DFT results

| compound | space group | system | method | work function Φ [eV] |
|---|---|---|---|---|
| monoclinic V₉W | P2₁/m | (100) surface, 14.0 Å film | DFT-PBEsol | 3.98 |